First-principles data

| compound | symmetry | case | functional | remark | result |
|---|---|---|---|---|---|
| Pt2SSe | P-4m2 | neutral S vacancy, 32-atom cell, from the pure elements | rev-vdW-DF2 | - | defect formation energy 3.8 eV |
| TiMo6 | Fmmm | - | r²SCAN+SOC | - | N(E) within ~0.2 eV of EF 0.669 states/eV per atom |
| HfCu4Zn4 | I4/mmm | (100) surface, 4.2 Å film | PBEsol | - | E_surf 1.7 J m-2 |
| Al2B5N7 | No. 160 | - | LDA | doubtful: it includes the strain energy of another functional's geometry | E_form -1.4 eV/atom |
| Ga6Pu | No. 125 | aluminum atom occupying a gallium lattice site (5-fold site), substitution level 1/24 | PBEsol | not the ground state | ΔE_sub 0.3 eV |
| Cu2HgBr3I | P1 | neutral Cu vacancy (site 1 of 2), 35-atom cell, from the pure elements | PET-MAD-S 1.6 (machine-learned potential) | - | defect formation energy -0.2 eV |
| Ni4Ti7Sc | No. 8 | close dopant pair | HSE06 | doubtful: it includes the strain energy of another functional's geometry | defect pairing energy (negative when pairing is favourable) -0.188 eV |
| half-Heusler RuZrSb | - | (110) surface, t_film = 19.9 Å | LDA | - | N(E) within ~0.2 eV of EF 1.210 states/eV per atom |
| B11 TiAu | P4/nmm | - | HSE12 | - | N(E) within ~0.4 eV of EF 0.334 states/eV per atom |
| Mn | P63/mmc | neutral Mn interstitial, 36-atom cell | HSE06 | - | N(E) within ~0.4 eV of EF 0.784 states/eV per atom |
| Sc3S2 | No. 167 | (0001) surface, t_film = 11.7 Å | HSE06 | doubtful: it includes the strain energy of another functional's geometry | E_surf 1.2 J m-2 |
| Ni3GeSe4 | I-42m | (100) surface, 8.1 Å film | PBEsol | - | N(E) within ~0.2 eV of EF 0.711 states/eV per atom |